Calculated properties

Calculations on the removal of one surface atom as GeH2(g) on HCl-dosed-and-adsorbed Ge(100)(2×1)-H (one H atop each dimer atom, 2.3 HCl taken up per nm²) (surface area of 1.28 nm² per cell) with HSE06//r2SCAN+rVV10 (remark: not checked against measurements; a rebuilt layer, which a real surface needn't reach; an upper bound) yield a removal energy of the most easily removed site found, with surface species providing any ligands of 2.32 eV.
With r2SCAN+SOC, we obtain for orthorhombic ScPtGa (space group Pnma, #62) (remark: not checked against measurements) a Sharvin conductance per unit area through the (111) plane of 0.536 ×10¹⁵ S/m² and a mean ballistic G/A, averaged over all planes of 0.511 ×10¹⁵ S/m².
With r2SCAN+rVV10, we obtain for an N atom (bonded to 2 C and Hf; one of 2 alike) of intact adsorbed Hf(NEtMe)4 on clean Al(111) (surface coverage 0.69 nm⁻²) a d$_{min}$(N–C) of 1.45 Å, a maximum bond distance r$_{max}$(N–C) of 1.46 Å, a bond distance R(N–Hf) of 2.02 Å and a z coordinate relative to the highest non-hydrogen atom of the slab without adsorbate of 4.0 Å.
With ωB97M-V/SMD//B3LYP-D4, we obtain for cleavage of the Si–O bond in Si(CH$_{3}$)$_{2}$(OH)-OSi(OH)$_{3}$, a molecular model of low-k organosilicate glass, by the HF$_{2}$⁻ ion in water (3 added explicit waters, c(etchant) = 1 mol/L, along the associative path) (remark: this method missed its lab check) a free energy of the pre-reaction complex with respect to the isolated reactants at 25 °C of 1.5 kJ/mol, a Gibbs free energy of the first transition state (Si-F bond formation) relative to the separated reactants at 25 °C of 62.1 kJ/mol, a ΔG of the adduct intermediate with respect to the separate reactants at 25 °C of 51.7 kJ/mol and a Gibbs free energy of the product complex relative to the separated reactants at 25 °C of 6.2 kJ/mol.
Calculations on In substituting for Al near the a-Al$_{2}$O$_{3}$/a-InGa$_{3}$Zn$_{2}$O$_{8}$ interface (2.3 Å into the amorphous Al2O3 from interface 2, at a site bonded to 4 O, Fermi level at the VBM of amorphous InGa3Zn2O8, against tetragonal In and fcc Al) with HISS (remark: one site in one model; a hybrid's energy for a metal is a doubtful reference; not checked against measurements) yield a formation energy of the defect with charge q = +2 of 1.08 eV, a formation energy of the defect with charge q = +1 of 2.95 eV and a formation energy of the defect with charge q = 0 of 4.51 eV.
Calculations on the second transition state in the aqueous cleavage of the Si-H bond of Si(SiH3)(OH)2-H (a cluster model of silicon) by NH2O⁻ (3 further explicit waters, etchant at 1 mol/L, associative path; at this point: Si-H breaks) with B3LYP-D4/C-PCM yield a distance between the central Si and the leaving H of 2.651 Å and an imaginary frequency (absolute value) of 164 cm⁻¹.
Calculations on an O atom (bonded to 2 Ga and 2 Zn; 3.74 Å from the defect) at an O vacancy (charge 0; the missing O was bonded to 1 Ga and 3 Zn; nearest metals Ga at 1.5 Å, Zn at 1.6 Å, Zn at 2.7 Å, Zn at 2.8 Å and Zn at 3.1 Å) in Ga-Zn-O in the amorphous phase (Ga:Zn at. ratio 1:5) with DFT-r2SCAN (remark: not checked against measurements; a learned potential made the glass; with the core hole its sign may differ) yield a ΔE$_{B}$(O 1s, initial state) with respect to the pristine-film O average of 0.89 eV and an initial-state contribution to the O 1s binding energy shift, referenced to the same atom with no defect present of 0.12 eV.
Calculations on a free-standing 0.87 nm thick (0001) film of TaSi2 (space group P6222) (4 atomic layers) with RPBE on rescaled r2SCAN geometries (remark: not checked against measurements) yield an E − E$_{bulk}$ per atom at 0 K of 0.459 eV atom⁻¹ and a (E − E$_{bulk}$)/A at 0 K (A the nominal surface area) of 2.18 J/m^2.
With harmonic transition-state theory on RPBE//rev-vdW-DF2, we obtain for the reaction Mo(CH2CHCHCH2)3* → Mo(CH2CHCHCH2)2(CH2CHCHCH)* + H* on Mo(110) precovered with 1.7 CH2CHCHCH2 per nm² (1.75 nm² cell) (remark: any barrier to entering the layer is left out; may be too fast, as any rise to the separated fragments isn't counted) a log10 of the reactive sticking probability at 300 °C, assuming no blocking by the layer of -4.5.
Calculations on Mn on Ga's site next to a vacancy of N in wurtzite GaN (space group P63mc) (net spin 4 μB at charge +1 and 5 μB at charge 0, in a metastable form at charge +1) with DFT-HSE06 (remark: such values missed their lab check) yield a reorganization energy in charge state +1, from the optimized geometry of charge state 0 of 0.63 eV, a Huang–Rhys factor S for relaxation in charge state +1 from the geometry of charge state 0 of 18, an effective mode energy in charge state +1, one-dimensional +1/0 configuration coordinate of 30 meV, a reorganization energy in charge state 0, from the optimized geometry of charge state +1 of 0.78 eV, a Huang–Rhys factor S for relaxation in charge state 0 from the geometry of charge state +1 of 21 and an effective mode energy in charge state 0, one-dimensional +1/0 configuration coordinate of 32 meV.
Calculations on an O atom (bonded to 3 Ga; 3.17 Å from the defect) at interstitial H (charge +1; as a hydroxyl; nearest metals Ga at 2.6 Å, Ga at 2.6 Å, In at 2.7 Å, Zn at 2.8 Å and Ga at 2.8 Å) in amorphous multicomponent oxide with In, Ga and Zn cations in a mole ratio of 2:3:1 with HSE06 on r2SCAN geometries (remark: such values missed their lab check; a learned potential made the glass; includes a lasting rearrangement of the glass) yield a ¹⁷O QCC (C_Q) of 5.72 MHz.
With DFT-r2SCAN, we obtain for an O atom (bonded to 3 In and 1 Zn; 2.99 Å from the defect) at an O vacancy holding one H (charge -1; as H on metal; the missing O was bonded to 3 In; nearest metals In at 1.9 Å, In at 2.2 Å, In at 2.2 Å, Zn at 3.5 Å and Zn at 3.5 Å) in amorphous multicomponent oxide with In, Ga and Zn cations in a mole ratio of 3:1:2 (remark: such values missed their lab check; a learned potential made the glass; it may ionize in a larger cell; metals trap two of the electrons, and in HSE06 such forms are almost never as stable as charge +1; includes a lasting rearrangement of the glass) a ¹⁷O QCC (C_Q) of -3.29 MHz and a η$_{Q}$ of 0.43.
With HSE06-D3(BJ) on r2SCAN+rVV10 geometries, we obtain for a bilayer of GaSe-type GaInSe2 (Se-Ga-In-Se from the bottom) on GaSe-type GaInSe2 (Se-In-Ga-Se from the bottom) sliding from AbbA BccB to AbbA CaaC stacking (sites labeled bottom to top, uppercase for anions and lowercase for cations) (remark: not checked against measurements) a change in the vacuum-to-vacuum electric potential difference, top minus bottom of 24.1 mV and a magnitude of ΔP_2D/2 on switching (out-of-plane dipole per unit area) of 0.107 pC/m.
Calculations on Ir on Ti's site in tetragonal SrTiO3 (space group I4/mcm) (charge +1, spin 1, about C1 symmetry, nucleus: Sr with 12 O at 2.64 to 2.87 Å, 3.4 Å from the atom with the most spin) with DFT-HSE06 (remark: some of the distortion may be the host's own) yield a N↑ − N↓ in the atom's Voronoi cell of 0.001 electrons.
Calculations on La on Zr's site next to a vacancy of O in HfZrO4 (space group Pc) (polar orthorhombic phase, Hf and Zr in alternate (001) planes, charge 0, spin 1/2, on the O site with 1 Hf and 2 Zr at a mean 2.11 Å, about C1 symmetry, nucleus: Hf with 6 O at 2.04 to 2.20 Å, with the most spin) with DFT-HSE06 (remark: the isotropic part lacks core polarization) yield a smallest-magnitude principal value of the ¹⁷⁷Hf hyperfine tensor of 136 MHz, a hafnium-177 hyperfine interaction tensor eigenvalue with the middle absolute value of 138 MHz and a principal component of A(¹⁷⁷Hf) with the largest absolute value of 172 MHz.
With r2SCAN+rVV10, we obtain for the reaction O-H* + O-InEt2* → (O)2InEt* + C2H6 (later ligand exchange; following O-H* + InEt3 → O-InEt2* + C2H6; the grafted In is bonded to one O and one OH of the surface) on a-SiO$_{2}$ slab with a surface OH concentration of 4.1 per nm² (in-plane supercell area of 1.45 nm²) (remark: not checked against measurements; one patch of a glass that a learned potential made) a reaction energy to the separated products of 0.09 eV, a reaction energy at the most stable site found, to the separated products of -0.01 eV, a reaction energy to the adsorbed products, before desorption of -0.23 eV and a ΔE$_{des}$ (gaseous product) of 0.32 eV.